Computed values

Cs<sub>3</sub>K<sub>2</sub>P<sub>3</sub>Th (space group C2/m) / r2SCAN+rVV10 / formation energy from the elements: -0.64 eV/atom
O<sub>2</sub>Se (space group P4<sub>2</sub>/mbc) / r2SCAN+rVV10 / formation energy from the elements: -0.75 eV/atom [experiment: formation enthalpy = -53.8 kcal/mol (298 K)]
CsO<sub>2</sub>Sb (space group C2/c) / DD-r2SCANH with spin-orbit coupling / calculated electronic band gap: 4.62 eV
Bi<sub>4</sub>KLi<sub>2</sub>Na<sub>2</sub> (space group I4/mmm) / r2SCAN+rVV10, from the optical spectrum / plasma frequency of the Drude term: 6.85 eV